When YAg5Te4 (Immm) is calculated with r2SCAN+rVV10 shifted to the HSE06 gap, the refractive index at 589 nm for light polarized along a is 3.28, the refractive index nb at 589 nm is 3.97 and the RI at 589 nm (along c) is 3.63.